DFT results

| Formula | Symmetry | Theory | Result |
|---|---|---|---|
| BiZn | No. 194 | r2SCAN+rVV10 | Zn 3d projected DOS at the Fermi level (states/eV per Zn atom) 0.009; Bi 6s projected DOS at the Fermi level (states/eV per Bi atom) 0.017; Bi 6p projected DOS at the Fermi level (states/eV per Bi atom) 0.49 |
| MnMgSb | No. 62 | DFT (r2SCAN) | Mn 3d projected DOS at the Fermi level (states/eV per Mn atom) 0.92; Sb 5s projected DOS at the Fermi level (states/eV per Sb atom) 0.009; Sb 5p projected DOS at the Fermi level (states/eV per Sb atom) 0.11 |